## amorphous In-Ga-Zn-O (In:Ga:Zn = 1:3:2), Zn atom (bonded to 4 O; 2.46 Å from the defect) at interstitial H (charge +1; as a hydroxyl; nearest metals Zn at 2.5 Å, In at 2.5 Å, Ga at 2.5 Å, Zn at 2.6 Å and In at 2.7 Å)
DFT-r2SCAN results
remark: such values missed their lab check; a learned potential made the glass
⁶⁷Zn NMR quadrupolar coupling parameter C_Q: 48.1 MHz
η_Q: 0.05

## wurtzite ZnO (P63mc), S on O's site next to a vacancy of O, charge 0, atom: Zn with 2 O at 2.00 Å, 1 S at 2.27 Å and 2 Zn at 2.63 to 2.64 Å, 1.6 Å from the defect
PBEsol ΔSCF on r2SCAN geometries results
remark: such values missed their lab check, which had only other elements
Zn 2p core-level shift relative to the perfect crystal: 0.55 eV